Calculated properties

Formula & Space group & System & Method & Remark & ΔE vs. Immm order [meV/atom] \\
\hline
monoclinic Sn$_{2}$GeSe$_{3}$ & C2/c, no. 15 & - & HSE & doubtful: it includes the strain energy of another functional's geometry & 1.118 \\
monoclinic MgSn$_{2}$Se$_{3}$ & C2/m, no. 12 & C2/m order & r²SCAN & - & -0.984 \\